Simulation summary

Q: What does Boltzmann equation in PET-MAD, on a structure that the potential relaxed and DFT didn't give for Li2HfN2 (lithium hafnium nitride) (space group P-3m1) (temperature: 300)?
A: The mean lattice thermal conductivity at 300 K by the Boltzmann equation in a learned potential is 12.76 W/(m K), the lattice thermal conductivity in its best direction at 300 K by the Boltzmann equation in a learned potential is 15.69 W/(m K), the lattice thermal conductivity in its worst direction at 300 K by the Boltzmann equation in a learned potential is 6.89 W/(m K), the ratio of the best direction's lattice thermal conductivity to the worst's at 300 K by the Boltzmann equation in a learned potential is 2.28, the mean lattice thermal conductivity with one isotope of each element at 300 K by the Boltzmann equation in a learned potential is 12.98 W/(m K) and the mean width of the phonons, as a share of their frequency, at 300 K by the Boltzmann equation in a learned potential is 1.8 %.

Q: What does r2SCAN+rVV10, from the optical spectrum give for intermetallic Li6HgBi (space group P4/mmm)?
A: The plasma energy of the free electrons is 4.67 eV.

Task: estimate the a learned potential, quasi-harmonic to first order, on a structure that the potential relaxed and DFT didn't result for intermetallic Y2ScIr (space group Pnma).
Answer: mean linear thermal expansion at 300 K by a learned potential 9.7 10⁻⁶/K, mean linear thermal expansion from 300 to 1000 K by a learned potential 10.0 10⁻⁶/K, mean Grüneisen parameter at 300 K by a learned potential 1.32, thermal pressure coefficient at 300 K by a learned potential 2.11 MPa/K, thermal expansion along a at 300 K by a learned potential 9.3 10⁻⁶/K and thermal expansion along b at 300 K by a learned potential 17.5 10⁻⁶/K

Task: estimate the r2SCAN+rVV10 result for YAl2SbS6 (space group Pm).
Answer: volume 24.4 Å³ per atom

Q: What does DFT-r2SCAN give for NaMo6Se2S6 (space group R-3)?
A: The density is 5.40 g/cm³, the energy above competing phases is 36 meV/atom, the cohesive energy is 4.66 eV/atom and the states at Fermi level is 0.54 per eV per atom.

Task: estimate the DFT-r2SCAN result for Sr3AsN (space group P63/mmc).
Answer: mean electron mass 0.18 electron masses

Task: estimate the DFT-r2SCAN result for NaBaLuF6 (space group P312).
Answer: density 4.62 g/cm³ and cohesive energy 5.37 eV/atom

Task: estimate the r2SCAN+rVV10 result for BiSbOS2 (space group P4/nmm).
Answer: net moment 0.00 μB per atom

Q: What does r2SCAN, of the electrons alone, at long wavelengths give for Cs2SrP2O7 (space group C2/c)?
A: The refractive index is 1.620 and the birefringence is 0.031.

Q: What does r2SCAN with independent particles and HSE06's gap, at long wavelengths give for NaCuHfSe3 (sodium copper hafnium selenide) (space group Cmcm) (gap: HSE06, wavelength: 589, thickness: 500)?
A: The long-wave refractive index by independent particles is 2.91 and the long-wave birefringence by independent particles is 0.461.

Q: What does DFT-HSE06 give for NaAuH3 (space group C2/m)?
A: The computed least direct gap is 0.65 eV.

Task: estimate the DFT-r2SCAN result for intermetallic HfNb4Mo (space group P-3m1).
Answer: energy of formation 0.03 eV per atom

Task: estimate the r2SCAN+rVV10 with independent particles and r2SCAN+rVV10's gap, at long wavelengths result for CsZn2AsH2 (space group P-3m1).
Answer: long-wave birefringence by independent particles 0.565 and long-wave refractive index by independent particles 2.77

Task: estimate the DFT-r2SCAN result for KPd6B2 (potassium palladium boride) (space group P-31m).
Answer: energy of formation -0.08 eV per atom

Q: What does DFT-HSE06 give for KLi3Nb4O12 (potassium lithium niobium oxide) (space group R3)?
A: The computed least direct gap is 4.45 eV.

Q: What does r2SCAN+rVV10 give for La2Ir2Br (lanthanum iridium bromide) (space group P-6m2)?
A: The energy of formation is -1.18 eV per atom.

Task: estimate the DFT-r2SCAN result for intermetallic Ir3CuZn2Al2 (space group P4/mmm).
Answer: net moment 0.00 μB per atom

Q: What does DFT-r2SCAN give for intermetallic CaGa2 (space group Imma)?
A: The resistivity at 300 K of a square wire 8 nm wide in r2SCAN is 41.9 μΩ cm.

Task: estimate the PET-MAD, anharmonic (SCPH), static frequency at 300 K, on a structure that the potential relaxed and DFT didn't result for Cu3SbS4 (space group I-42m) (temperature: 300).
Answer: static frequency of the lowest optical mode at Γ at 300 K by SCPH in a learned potential 73 cm⁻¹

Q: What does a learned potential, quasi-harmonic to first order, on a structure that the potential relaxed and DFT didn't give for MnZnB4 (manganese zinc boride) (space group Pbam)?
A: The thermal expansion along c at 300 K by a learned potential is 10.3 10⁻⁶/K.

Q: What does DFT-PBEsol give for UFe2SiC (space group Cmcm)?
A: The energy of formation is -0.41 eV per atom.

Task: estimate the r2SCAN+rVV10 result for PdIBr (space group I41).
Answer: mean electron mass 1.09 electron masses

Q: What does DFT-r2SCAN give for BiCd2VO6 (bismuth cadmium vanadium oxide) (space group Cmc21)?
A: The net moment is 0.00 μB per atom.

Task: estimate the DFT-r2SCAN result for 1T-niobium ditelluride.
Answer: largest atomic moment 0.27 μB, magnetisation 0.00 T, size of the spin polarisation at Fermi level 0.0 % and lead of parallel spins over the best other order -4 meV per magnetic atom

Q: What does DFT-r2SCAN give for TiBeSi (titanium beryllium silicide) (space group P4/nmm)?
A: The net moment is 0.00 μB per atom.

Task: estimate the r2SCAN+rVV10, from the optical spectrum result for SnNbS2 (tin niobium sulfide) (space group P63/mmc).
Answer: plasma energy of the free electrons 4.32 eV

Q: What does DFT-r2SCAN give for RbBa4B3N6 (space group Im-3m)?
A: The energy of formation is -1.10 eV per atom.

Task: estimate the r2SCAN+D4 result for molybdenum trioxide (MoO3) (space group I4mm).
Answer: energy of formation -1.97 eV per atom
Experiment gives MoO3 (Pnma) a formation enthalpy of -180 kcal/mol.

Task: estimate the DFT-r2SCAN result for yttrium hydride oxide (YHO) (space group P42/mmc).
Answer: net moment 0.00 μB per atom

Q: What does r2SCAN+rVV10 give for Cs2Pb2O3 (cesium lead oxide) (space group R-3m)?
A: The density is 6.55 g/cm³, the energy above competing phases is 17 meV/atom and the cohesive energy is 3.74 eV/atom.

Task: estimate the r2SCAN+rVV10 result for sodium tetrafluoroborate (NaBF4) (space group P6222).
Answer: static permittivity 3.6

Task: estimate the DFT-r2SCAN result for stibioclaudetite (SbAsO3).
Answer: electronic permittivity 4.22